According to r²SCAN+rVV10//rev-vdW-DF2, C2 on Ru/Si-terminated RuSi(110) (CsCl type) with 12.3 Si/nm² precoverage (0.97 nm² cell) (remark: the same calculation in rev-vdW-DF2 missed its lab check on clean surfaces; the surface itself rearranges) has a formation energy (against CH4(g) and H2(g)) of 4.15 eV and a change in adsorption energy from the clean surface (positive if weaker) of -0.62 eV.